DFT results

HSE06 + one-dimensional multiphonon theory gives the Na-Au pair (Na_i–Au_Si) in Si (spin magnetic moments of 1 and 0 μB in charge states +1 and 0, respectively) (remark: the spin is unsure; from an extrapolated curve; such values missed their lab check badly, and real capture can be far faster) a hole capture cross-section σp at room temperature via direct multiphonon emission, defect charge q = 0 before capture of 9.2e-15 cm², a hole capture cross-section σp at 150 K via direct multiphonon emission, defect charge q = 0 before capture of 5.4e-15 cm², a hole capture cross-section σp at 450 K via direct multiphonon emission, defect charge q = 0 before capture of 1.1e-14 cm², a Cp (300 K, direct multiphonon capture, defect charge q = 0 before capture) of 1.4e-07 cm³/s and an Ea of the hole-capture cross-section σp(T) around 300 K (initial charge state q = 0) of 0.02 eV. HSE06 + one-dimensional multiphonon theory gives C on Si's site next to a vacancy of Si in 4H-SiC (P63mc) (on the hexagonal site of Si and the quasi-cubic site of Si, net spin 2 μB at charge -2 and 1 μB at charge -3) (remark: the spin is unsure; from an extrapolated curve; such values missed their lab check badly, and real capture can be far faster) a σn(T = 300 K) for direct multiphonon capture of an electron at a defect of charge -2 of 1.8e-20 cm², a σn(T = 150 K) for direct multiphonon capture of an electron at a defect of charge -2 of 1.7e-21 cm², a σn(T = 450 K) for direct multiphonon capture of an electron at a defect of charge -2 of 5.1e-20 cm², an electron trapping coefficient at room temperature via direct multiphonon emission, trap charge state -2 prior to capture of 3.5e-13 cm³/s and an activation energy of the electron capture cross-section near 300 K, charge state -2 of 0.07 eV. HSE06 + one-dimensional multiphonon theory predicts that the H-Mg pair (H_i–Mg_Al) in alpha-Al2O3 (R-3c, rhombohedral) (overall spin moment 1 μB when the defect charge is -1, 0 μB when it is -2, metastable arrangement when it is -1) (remark: one charge is never the lowest (negative U); the pair isn't bound at some charges; from an extrapolated curve; other routes probably dominate; depends on where the coupling is taken; such values missed their lab check badly, and real capture can be far faster) has a hole capture cross-section σp at room temperature via direct multiphonon emission, defect charge q = -2 before capture of 2.9e-22 cm², a hole capture cross-section σp at 150 K via direct multiphonon emission, defect charge q = -2 before capture of 1.3e-22 cm², a hole capture cross-section σp at 450 K via direct multiphonon emission, defect charge q = -2 before capture of 1.6e-21 cm², a Cp (300 K, direct multiphonon capture, defect charge q = -2 before capture) of 2.3e-15 cm³/s and an Ea of the hole-capture cross-section σp(T) around 300 K (initial charge state q = -2) of 0.08 eV. r2SCAN + one-dimensional multiphonon theory with HSE06 coupling gives a Se-for-O substitution (SeO) in monoclinic ZrO2 (at the O site with 3 Zr neighbors (average distance 2.09 Å), spin moment 0 μB in the +2 charge state and 1 μB in the +1 charge state, with the +2 charge state in a metastable structure) (remark: it has rearranged away from the named sites; one charge is never the lowest (negative U); the host also self-traps holes; depends on where the coupling is taken; such values missed their lab check badly, and real capture can be far faster) a hole capture cross-section σp at room temperature via direct multiphonon emission, defect charge q = +1 before capture of 4.1e-17 cm². HISS + one-dimensional multiphonon theory with HSE06 coupling gives Ge on Si's site next to interstitial H in alpha-quartz SiO2 (P3221) (net spin 1 μB at charge 0 and 0 μB at charge -1) (remark: it has rearranged away from the named sites; one charge is never the lowest (negative U); such values missed their lab check badly, and real capture can be far faster) a σn(T = 300 K) for direct multiphonon capture of an electron at a defect of charge 0 of 9.9e-20 cm². HSE06 + one-dimensional multiphonon theory predicts that Sc on Hf's site in HfSiO4 (I41/amd) (net spin 1 μB at charge 0 and 0 μB at charge -1) (remark: the same atoms are lower as another defect; from an extrapolated curve; near or past the s-wave limit, so it only shows fast capture; such values missed their lab check badly, and real capture can be far faster) has a hole capture cross-section σp at room temperature via direct multiphonon emission, defect charge q = -1 before capture of 4.5e-14 cm², a hole capture cross-section σp at 150 K via direct multiphonon emission, defect charge q = -1 before capture of 3.5e-14 cm², a hole capture cross-section σp at 450 K via direct multiphonon emission, defect charge q = -1 before capture of 5.5e-14 cm², a Cp (300 K, direct multiphonon capture, defect charge q = -1 before capture) of 2.8e-07 cm³/s and an Ea of the hole-capture cross-section σp(T) around 300 K (initial charge state q = -1) of 0.01 eV. HISS + one-dimensional multiphonon theory with HSE06 coupling predicts that Sn on Hf's site next to interstitial H in monoclinic HfO2 (P21/c) (net spin 0 μB at charge +1 and 1 μB at charge 0) (remark: one charge is never the lowest (negative U); from an extrapolated curve; near or past the s-wave limit, so it only shows fast capture; such values missed their lab check badly, and real capture can be far faster) has a σn(T = 300 K) for direct multiphonon capture of an electron at a defect of charge +1 of 6.6e-13 cm². r2SCAN + one-dimensional multiphonon theory with HSE06 coupling predicts that an O vacancy defect (VO) in cubic Sc2O3 (Ia-3, cubic) (spin magnetic moments of 0 and 1 μB in charge states +2 and +1, respectively) (remark: other routes probably dominate; depends on where the coupling is taken; such values missed their lab check badly, and real capture can be far faster) has a σn(T = 300 K) for direct multiphonon capture of an electron at a defect of charge +2 of 1.6e-15 cm².